Simulation summary

| Formula | Case | Theory | Remark | Result |
|---|---|---|---|---|
| decomposition of surface-bound Ta(CH3)3Cl2 to surface-bound Ta(CH3)2Cl2 and CH3 on aluminum-terminated Al3Ta(110) | - | harmonic transition-state theory on rev-vdW-DF2 | this method missed its lab check on barriers; DFT didn't follow the whole path | log10 of the site-normalized backward rate constant in s⁻¹ at unit coverages, 300 °C -7.1; log10 of the reaction probability per gas-surface collision at 300 °C -4.6 |
| reaction Si2* → 2 Si* on Si-terminated tetragonal MoSi2(112) | - | harmonic transition-state theory on RPBE//rev-vdW-DF2 | the saddle has no imaginary mode on a rigid slab; the surface itself rearranges | log10 of the site-normalized backward rate constant in s⁻¹ at unit coverages, 300 °C 10.7 |
| splitting of surface-bound HCOOH into surface-bound CHOH and one O adatom on Ru(0001) with C6H5C2H5 preadsorbed at an areal density of 1.3 nm⁻² | 1.59 nm² cell, PhEt: ethylbenzene | harmonic transition-state theory on rev-vdW-DF2 | this method missed its lab check on clean surfaces' barriers; an adsorbed state may be short-lived | log10 of the site-normalized backward rate constant in s⁻¹ at unit coverages, 300 °C 4.4 |
| the reaction AlH(CH3)2Cl* + RuCl3* → Al(CH3)2Cl* + RuHCl3* on Al-terminated RuAl(100) | - | harmonic transition-state theory on optB88-vdW//rev-vdW-DF2 | the same calculation in rev-vdW-DF2 missed its lab check on barriers; the barrier may be far too high, as the path may not begin at the reactant's lowest pose | log10 of the site-normalized backward rate constant in s⁻¹ at unit coverages, 300 °C 1.3 |
| reaction AlH(CH3)2I* + TiI3* → Al(CH3)2I* + TiHI3* on the Al-terminated Al3Ti(110) surface | - | harmonic transition-state theory on r²SCAN+rVV10//rev-vdW-DF2 | the same calculation in rev-vdW-DF2 missed its lab check on barriers; an adsorbate has partly split; the saddle is only one stage's, and another may be higher; the barrier may be far too high, as the path may not begin at the reactant's lowest pose; DFT didn't follow the whole path | log10 of the site-normalized backward rate constant in s⁻¹ at unit coverages, 300 °C 8.0 |
| reaction TiI4* + Al* → TiI3* + AlI* on Al-terminated γ-TiAl(110) | - | harmonic transition-state theory on rev-vdW-DF2 | this method missed its lab check on barriers; DFT didn't follow the whole path | log10 of the site-normalized backward rate constant in s⁻¹ at unit coverages, 300 °C -7.6 |
| elementary step RhH(PF3)4* → RhH(PF3)3* + PF3* on Rh(111) at an P precoverage of 5.1 nm⁻² | 1.57 nm² cell | harmonic transition-state theory on r²SCAN+rVV10//rev-vdW-DF2 | the same calculation in rev-vdW-DF2 missed its lab check on clean surfaces' barriers; the surface itself rearranges; the slab's lower magnetic state isn't used | log10 of the site-normalized backward rate constant in s⁻¹ at unit coverages, 300 °C -13.4 |
| the reaction CH3CH(CH3)NCHCH3* → CH3CH(CH3)NCCH3* + H* on Si-terminated CoSi2(111) | - | harmonic transition-state theory on RPBE//rev-vdW-DF2 | the barrier may be too low, as DFT didn't follow the whole path | log10 of the site-normalized backward rate constant in s⁻¹ at unit coverages, 300 °C 4.7; log10 of the reaction probability per gas-surface collision at 300 °C -10.2 |
| the reaction SiO* → O* + Si* on Mo(110) precovered with 16.9 Si per nm² | 1.12 nm² cell | harmonic transition-state theory on rev-vdW-DF2 | this method missed its lab check on clean surfaces' barriers; the surface itself rearranges; the layer rearranges into a higher form than its reference, and a lower one may exist; the barrier may be too high, as the path starts above the reactants' lowest state | log10 of the site-normalized backward rate constant in s⁻¹ at unit coverages, 300 °C 6.0 |
| formation of I* and Si* from SiI* on Si-terminated TiSi2(111) (Strukturbericht C54) | - | harmonic transition-state theory on rev-vdW-DF2 | this method missed its lab check on barriers; the surface itself rearranges; the saddle is mainly another motion than the bond's breaking | log10 of the site-normalized backward rate constant in s⁻¹ at unit coverages, 300 °C 7.4 |
| reaction Co(EtCp)2* → Co(cyclo[C(CHCH3)CHCHCHCH])(EtCp)* + H* on Al/Co-terminated CoAl(110) | - | harmonic transition-state theory on RPBE//rev-vdW-DF2 | - | log10 of the site-normalized backward rate constant in s⁻¹ at unit coverages, 300 °C 9.3; log10 of the reaction probability per gas-surface collision at 300 °C -13.8 |
| the reaction Al(hfac)Cl2* → AlCl2* + hfac* on Al-terminated θ-CuAl2(001) | hfac: hexafluoroacetylacetonate | harmonic transition-state theory on rev-vdW-DF2 | this method missed its lab check on barriers; the surface itself rearranges; DFT didn't follow the whole path | log10 of the site-normalized backward rate constant in s⁻¹ at unit coverages, 300 °C 4.2 |
| the reaction IrCl3* + B* → IrCl2* + BCl* on Ir(111) | - | harmonic transition-state theory on optB88-vdW//rev-vdW-DF2 | the same calculation in rev-vdW-DF2 missed its lab check on barriers; a bond is so stretched that an adsorbate may be little more than its pieces | log10 of the site-normalized backward rate constant in s⁻¹ at unit coverages, 300 °C -1.9 |
| the reaction SiClN(C(CH3)(NCH(CH3)2))(CH(CH3)2)* → SiN(C(CH3)(NCH(CH3)2))(CH(CH3)2)* + Cl* on Ni/Si-terminated NiSi(111) | - | harmonic transition-state theory on RPBE//rev-vdW-DF2 | - | log10 of the site-normalized backward rate constant in s⁻¹ at unit coverages, 300 °C -1.1 |
| reaction of adsorbed H2O with adsorbed O to form 2 adsorbed OH on the N/Ti-terminated (100) surface of TiN | - | harmonic transition-state theory on r²SCAN+rVV10//rev-vdW-DF2 | the same calculation in rev-vdW-DF2 missed its lab check on barriers | log10 of the site-normalized backward rate constant in s⁻¹ at unit coverages, 300 °C 5.9 |
| P2(a) → 2 P(a), RhAl(110), Al/Rh termination | - | harmonic transition-state theory on RPBE//rev-vdW-DF2 | - | log10 of the site-normalized backward rate constant in s⁻¹ at unit coverages, 300 °C 7.9 |